First-principles data

- α-cuprous aluminum tetrachloride, substitutional silicon on the aluminum site (SiAl): HSE06 transition level ε(1+/1-) measured from the VBM 2.27 eV, transition level ε(1+/1-) measured down from the CBM 2.22 eV
- rhombohedral BaCo2(PO4)2 (R-3, #148), (0001) surface plane, half a layer of Ba termination above O, from the bulk band edges: HSE06 ionisation energy 4.76 eV